First-principles data

Within harmonic transition-state theory on rev-vdW-DF2, the splitting of surface-bound RuO(Me-amd) into RuO and Me-amd adsorbates on the (10$\bar{1}$1) face of ruthenium (Me-amd: N,N'-dimethylacetamidinate) (remark: this method missed its lab check on barriers) is found to have a log10 k$_{fwd}$ (s⁻¹) at 200 °C of 7.6, a log10 k$_{fwd}$ (s⁻¹) at 300 °C of 8.8, a log10 k$_{fwd}$ (s⁻¹) at 400 °C of 9.6 and a log10 of the reverse rate coefficient in s⁻¹ per surface site at 300 °C, for unit coverages of the reacting species of 8.2.